Simulation summary

- adsorbate-free Cu (111) facet, surface Cu atom (bonded to 9 Cu, and to Zn of the adsorbate; level with the adsorbate-free surface's top heavy atom; one of 3 alike) beside reacted ZnCl2 (split into ClZn (on Cu) and Cl (on Cu)), coverage 1.14 per nm²: PBEsol ΔSCF on r2SCAN+rVV10 geometries (remark: its lab check passed, but had no case like this; other products may be lower) binding energy Eb of the copper 2p3/2 level with respect to the Fermi energy after calibration to one experimental line 932.76 eV, Cu 2p3/2 chemical shift referenced to the substrate's own Cu 2p3/2 line -0.05 eV